DFT results

formula, case, method, remark, ⁶⁷Zn C_Q [MHz]
amorphous InGaZnO4 of low density (5.53 g/cm³), "Zn atom (bonded to 5 O; 3.80 Å from the defect) at an O vacancy (charge 0; the missing O was bonded to 2 In, 1 Ga and 1 Zn; nearest metals Zn at 1.5 Å, Ga at 1.6 Å, In at 2.3 Å, In at 2.6 Å and Zn at 3.8 Å)", HSE06 on r²SCAN geometries, "such values missed their lab check; a learned potential made the glass; the sign means little, as η is near 1", -14.5